- isolated titanium adatom on the (100) surface of copper subjected to 1.5% tensile biaxial strain: PBEsol (remark: not checked against measurements) adatom migration barrier for hopping in the most favorable direction 0.566 eV, exchange diffusion barrier with a surface atom 0.577 eV
- a single Cr adatom on Al(110): PBEsol (remark: the same calculation in r2SCAN+rVV10 missed its lab check on barriers; the adatom is metastable, as it's lower once it enters or rearranges the surface) adatom migration barrier for hopping in the most favorable direction 0.454 eV, adatom migration barrier for hopping in the second most favourable direction 1.450 eV, exchange diffusion barrier with a surface atom 0.242 eV